First-principles data

compound & symmetry & case & method & result \\
\hline
half-Heusler BiNiMg & - & - & r2SCAN & r2SCAN-calculated hydrogen adsorption energy ΔE_H -0.74 eV \\
(10-10) Nb3Se4 surface & P63/m, no. 176 & - & r2SCAN & r2SCAN-calculated hydrogen adsorption energy ΔE_H -1.00 eV; r2SCAN-calculated chlorine adsorption energy ΔE_Cl -3.05 eV; r2SCAN-calculated ΔΔE_ads(H − Cl) 2.05 eV \\
Hf6N5 & C2/m & - & r2SCAN & r2SCAN-calculated hydrogen adsorption energy ΔE_H -0.43 eV; r2SCAN-calculated nitrogen adsorption energy ΔE_N -3.75 eV; r2SCAN-calculated ΔΔE_ads(H − N) 3.326 eV \\
IrTaSi & Pnma, no. 62 & - & r2SCAN & r2SCAN-calculated hydrogen adsorption energy ΔE_H -0.74 eV \\
Pd6Pt3Cu & P21/m & (31-1) surface & r2SCAN & r2SCAN-calculated hydrogen adsorption energy ΔE_H -0.62 eV; CO adsorption energy using the regularized-restored SCAN (r²SCAN) functional -2.143 eV; r2SCAN adsorption energy of H relative to that of CO 1.52 eV \\
(0001) Sb3Te2 surface & P-3m1, no. 164 & slab: large & r2SCAN & r2SCAN-calculated hydrogen adsorption energy ΔE_H 0.93 eV; OOH adsorption energy using the regularized-restored SCAN (r²SCAN) functional 4.381 eV; r2SCAN adsorption energy of H relative to that of OOH -3.45 eV \\
(001) VS2H surface & P21/m, no. 11 & - & r2SCAN & r2SCAN-calculated hydrogen adsorption energy ΔE_H 1.12 eV \\
(0001) Tl2Pd3SeS surface & R3m, no. 160 & - & r2SCAN & r2SCAN-calculated hydrogen adsorption energy ΔE_H 0.02 eV; r2SCAN-calculated sulfur adsorption energy ΔE_S -0.245 eV; r2SCAN-calculated ΔΔE_ads(H − S) 0.26 eV \\
(10-10) D019 GaFe3 surface & P63/mmc, no. 194 & - & r2SCAN & r2SCAN-calculated hydrogen adsorption energy ΔE_H -0.76 eV; r2SCAN-calculated sulfur adsorption energy ΔE_S -1.94 eV; r2SCAN-calculated ΔΔE_ads(H − S) 1.18 eV \\
Nb4AlC3 & P63/mmc & (10-10) surface & r2SCAN & r2SCAN-calculated hydrogen adsorption energy ΔE_H -0.64 eV \\
(010) VBa2N3 surface & Cmce, no. 64 & - & r2SCAN & r2SCAN-calculated hydrogen adsorption energy ΔE_H -0.37 eV; r2SCAN-calculated sulfur adsorption energy ΔE_S -1.61 eV; r2SCAN-calculated ΔΔE_ads(H − S) 1.24 eV \\
Mn4Ni15Pd & P4/mmm & (115) surface & r2SCAN & r2SCAN-calculated hydrogen adsorption energy ΔE_H -0.70 eV; CO adsorption energy using the regularized-restored SCAN (r²SCAN) functional -2.049 eV; r2SCAN adsorption energy of H relative to that of CO 1.35 eV \\
(110) RuTiAs surface & Ima2, no. 46 & - & r2SCAN & r2SCAN-calculated hydrogen adsorption energy ΔE_H -0.88 eV; r2SCAN-calculated sulfur adsorption energy ΔE_S -2.35 eV; r2SCAN-calculated ΔΔE_ads(H − S) 1.47 eV \\
Cu3As & Pm-3m & (111) surface & r2SCAN & r2SCAN-calculated hydrogen adsorption energy ΔE_H -0.55 eV; r2SCAN-calculated oxygen adsorption energy ΔE_O 0.67 eV; r2SCAN-calculated ΔΔE_ads(H − O) -1.22 eV \\
Pd3Pb & Pm-3m & (111) surface & r2SCAN & r2SCAN-calculated hydrogen adsorption energy ΔE_H -0.76 eV; r2SCAN-calculated sulfur adsorption energy ΔE_S -1.063 eV; r2SCAN-calculated ΔΔE_ads(H − S) 0.30 eV \\
(100) Fe4Ta4Si7 surface & I4/mmm, no. 139 & - & r2SCAN & r2SCAN-calculated hydrogen adsorption energy ΔE_H -1.02 eV; OH adsorption energy using the regularized-restored SCAN (r²SCAN) functional -1.467 eV; r2SCAN adsorption energy of H relative to that of OH 0.45 eV \\